## slab model of the monoclinic ZrO2 (-111) surface (P21/c, free-standing, 6 cation layers), bare, doped with 2 N for O and 1 O vacancy per 44 Å² cell, dopants in the second cation layer
LDA on r2SCAN+rVV10 geometries results
remark: the same calculation in r2SCAN+rVV10 missed its lab check; includes a move of the O vacancy to the surface
segregation energy relative to the middle of the film (negative if favorable): -0.568 eV per N